Computed values

RbGa3S5 (P21/c) by r²SCAN+rVV10 -> formation enthalpy -1.03 eV/atom
Ti5C4H (C2/m) by r²SCAN -> formation enthalpy -0.95 eV/atom
BaAg6Mg2Ge4O12 (C2/m) by r²SCAN -> formation enthalpy -1.67 eV/atom
Fe2CoPt (P4/mmm) by r²SCAN -> formation enthalpy -0.22 eV/atom
LiHf3N4 (Pm-3m) by r²SCAN -> formation enthalpy -1.81 eV/atom
Ti2Fe2Ir2ZnSi (P4mm) by r²SCAN -> formation enthalpy -0.59 eV/atom
Sn5PoTe4 (I4mm) by r²SCAN+rVV10 -> formation enthalpy -0.25 eV/atom
AlCrF6 (P312) by r²SCAN+U -> formation enthalpy -3.42 eV/atom
BiPtO (P4/nmm) by r²SCAN -> formation enthalpy -0.52 eV/atom
Li5AgTa2Te8 (P-42m) by r²SCAN -> formation enthalpy -0.71 eV/atom
Li2Mn5O10 (P-1) by r²SCAN+U -> formation enthalpy -1.99 eV/atom
InSn4 (P6/mmm) by r²SCAN -> formation enthalpy 0.10 eV/atom
PaTa2B3O12 (I41/amd) by r²SCAN -> formation enthalpy -2.98 eV/atom
ZnAl2As2Se (Cmc21) by r²SCAN+rVV10 -> formation enthalpy -0.66 eV/atom
YCuZn4 (P-6m2) by GGA-PBEsol -> formation enthalpy -0.33 eV/atom
Fe2RuTe6 (P-31m) by GGA-PBEsol -> formation enthalpy -0.24 eV/atom
CrOs3B8 (P63/mmc) by r²SCAN -> formation enthalpy -0.32 eV/atom
LaInTe (P4/nmm) by GGA-PBEsol -> formation enthalpy -1.01 eV/atom
ZnIn2SnN4 (I-4) by r²SCAN+rVV10 -> formation enthalpy -0.14 eV/atom
Ti2RuO6 (P42/mnm) by r²SCAN+U -> formation enthalpy -2.52 eV/atom
TlTe3 (Im-3m) by r²SCAN+rVV10 -> formation enthalpy -0.08 eV/atom
ZnSc6S4 (Cmcm) by r²SCAN -> formation enthalpy -1.63 eV/atom
Li2SrGeS4 (I-42m) by HSE -> formation enthalpy -1.37 eV/atom
Cu3Ge (I4/mmm) by r²SCAN -> formation enthalpy 0.03 eV/atom
ordered Zr1.5Ti0.5Ni (Fd-3m) by r²SCAN -> formation enthalpy -0.25 eV/atom
chalcopyrite Ga0.5Al0.5As (I-42d) by HSEsol -> formation enthalpy -0.52 eV/atom
CaRe2O8 (P213) by r²SCAN -> formation enthalpy -2.16 eV/atom
Ir7PtBi6Sb3S7 (R3) by r²SCAN+rVV10 -> formation enthalpy -0.38 eV/atom
Y8N7 (Fm-3m) by r²SCAN -> formation enthalpy -1.81 eV/atom
YB (R-3m) by r²SCAN+rVV10 -> formation enthalpy -0.43 eV/atom
Ti7O9N2 (C2/m) by r²SCAN -> formation enthalpy -2.95 eV/atom
Pd3Pt2In3 (Cmmm) by r²SCAN -> formation enthalpy -0.56 eV/atom